Simulation summary

Q: What does ωB97M-V/SMD//B3LYP-D4 with no outer waters give for the [Mg(NH2OH)(H2O)5]²⁺ complex in water (octahedral, singlet, ligand bound by 1 O on N, protonated at amine N; ligand, in any protonation state: hydroxylamine)?
A: The q_IAO(Mg) is 1.66 e, the IAO fragment charge of the NH2OH ligand is 0.05 e, the mean IAO charge of the aqua ligands is 0.06 e and the partial charge on the most positive H atom from intrinsic atomic orbital analysis is 0.437 e.